Simulation summary

V3Si/Si(111), with segregated Pt / r²SCAN with HSE06 band edges (remark: this method failed its lab check) / electron barrier: 0.63 eV / hole barrier: 0.49 eV
C49-TiSi2/α-Ga2O3(0001) / r²SCAN with HSE06 band edges (remark: this method failed its lab check) / electron barrier: 0.43 eV / hole barrier: 4.20 eV